We ran AM05+SOC on MgVO₂ (space group C2/m) (+2% [100] uniaxial strain) and found that its largest on-site spin moment is 2.277 Bohr magnetons and its largest single-atom μ_orb (magnitude) is 0.033 Bohr magnetons. We ran DFT-r2SCAN on Nb₁₀CrRe (space group I4/mmm) and found that its density of electronic states g(E) within roughly 0.4 eV on either side of the Fermi level is 1.067 states/eV per atom. When FrAu₃S₂ (space group C2/m) is calculated with DFT-PBEsol, the maximum zone-centre phonon frequency ω_max of the modelled cell is 340.1 cm^-1. When Ta₂VFeCo₂ (space group C2/m) is calculated with r2SCAN-L (remark: doubtful: it includes the strain energy of another functional's geometry), the energy of mixing ΔE_mix (reference states: Ta₂VFe₃ and Ta₂VCo₃, both in space group R-3m) is 19.29 meV/atom.